Calculated properties

Formula, Symmetry, Method, Result
palmierite-type Ba3Nb2O8, R-3m, r2SCAN shifted to the HSE06 gap, refractive index n (λ → ∞) 1.92; ε_∞ 3.68; n(589 nm) 1.95; static electronic birefringence 0.023; birefringence at 589 nm 0.023; V-number 39
Ba2ScAlTe5, "Cmc21, orthorhombic", r2SCAN+SOC, valence-band spin splitting Δ_v 0.00 meV; SOC-induced conduction-band spin splitting 0.00 meV; spin-splitting parameter α of the conduction band 0.05 eV Å
Ba2Al6O11, "Pnnm, orthorhombic", r2SCAN, convex hull distance ΔE_hull 0.0 meV per atom; cohesion energy 6.32 eV/atom; crystal density 4.28 g/cm^3
Ba4LaSn3O12, "Im-3m, cubic", r2SCAN, magnetic polarization J 0.037 T; electron spin polarisation at ε_F -96 %